Simulation summary

GGA-PBEsol gives a single Pt adatom on Rh(111) under 3% of biaxial compression an adatom–Rh bond length (shortest) at the most stable site of 2.52 Å, a had at the global-minimum site (zero at the clean surface's outermost atom) of 2.04 Å, a Bader partial charge at the energetically preferred site of -0.19 e, an adatom local spin magnetic moment, magnitude, by Hirshfeld analysis at the energetically most favorable site of 0.00 Bohr magnetons and a hcp versus fcc hollow energy difference, hcp minus fcc of 0.073 eV.